First-principles data

Calculations on one He atom in porous organosilicate glass (SiCOH) with two methyl groups to three Si (modelled as Si27C18O45H54) (at one cell's bottleneck, centred 2.95 Å from the nearest atom of the undisturbed glass, closest contact He to H 2.98 Å) with r2SCAN on r2SCAN+rVV10 geometries (remark: not checked against measurements; the glass is a bond-switching model; the top is approximate, as no saddle converged) yield a barrier to permeation (highest point of the easiest path through the glass, relative to the free gas) of 0.00 eV and a barrier to diffusion (highest point of the easiest path through the glass, relative to the lowest site) of 0.00 eV.
Calculations on MeCHO adsorbed on Mo(110), with half a layer of O in threefold hollows (2×1) (molecular adsorption, coverage 0.89 nm⁻²) with r2SCAN+rVV10 (remark: not checked against measurements) yield an adsorption energy (negative if bound) of -1.57 eV.
With DFT-r2SCAN, we obtain for Si$_{Zr}$ in monoclinic ZrO$_{2}$ (P2$_{1}$/c) (most stable configuration of each charge state) (remark: not checked against measurements) a transition level above valence band (+1/0) of 0.11 eV, a pressure coefficient of the transition level's height above the valence band (+1/0) of -36 meV/GPa and a pressure coefficient of the transition level's depth below the conduction band (+1/0) of 37 meV/GPa.
Calculations on the gas-phase dissociative ionization e⁻ + AlCl(OH)2 → Al(OH)2⁺ + Cl + 2 e⁻ with ωB97M-V//ωB97X-D3(BJ) (remark: not checked against measurements; a structure keeps a stray imaginary mode) yield a thermochemical threshold energy at 0 K of 12.32 eV.
Calculations on the rupture of the Si–N linkage upon HF$_{2}$⁻ attack on Si(NH$_{2}$)$_{3}$–NHSiH$_{3}$ (a molecular model of silicon nitride) in aqueous media (3 extra explicit H2O, [etchant] = 1 M, associative pathway) with PBE0-D3(BJ)/SMD//B3LYP-D4 (remark: this method missed its lab check; probably overstates the barrier, as another protonated group would leave first; ωB97M-V's Si-N barriers are far below those from measured etch rates) yield a Gibbs energy barrier at 25 °C (largest rise from the reactants or any minimum reached first) of 57.5 kJ/mol and a log10 of the Eyring rate per bond in s⁻¹ (25 °C, 1 mol/L of etchant) of 2.7.
Calculations on the reaction [Cu(H$_{2}$O)$_{4}$]⁺ + CH$_{5}$N ⇌ [Cu(CH$_{5}$N)(H$_{2}$O)$_{3}$]⁺ + H$_{2}$O in aqueous solution (ligand, in any protonation state: methylamine) with ωB97M-V/SMD//B3LYP-D4 with 12 explicit outer waters plus a DLPNO-CCSD(T) correction found without them (remark: the same calculation in ωB97M-V/SMD missed its lab check; the method's mean absolute error on like measurements is 2.3 log units) yield a log10 of the binding constant at 25 °C of 7.7.
With PBE0-D3(BJ)/SMD//B3LYP-D4, we obtain for the aqueous oxidation of the Si-Si bond of Si(GeH3)(SiH3)(OH)-SiH3 (a cluster model of SiGe) by HO2⁻ (3 extra explicit H2O, [etchant] = 1 M, multistep oxidation pathway) (remark: this method missed its lab check) a Gibbs energy barrier at 25 °C (largest rise from the reactants or any minimum reached first) of 43.9 kJ/mol and a log10 of the Eyring rate per bond in s⁻¹ (25 °C, 1 mol/L of etchant) of 5.1.
With PBE0-D3(BJ)//ωB97X-D3(BJ), we obtain for gaseous COBr (name: bromooxocarbon) (remark: not checked against measurements) a vertical ionization energy of 10.30 eV, a vertical electron affinity of 2.09 eV, an adiabatic electron affinity (the anion is in loosely held pieces) of 3.20 eV and an anion vertical detachment energy (the anion is in loosely held pieces) of 3.39 eV.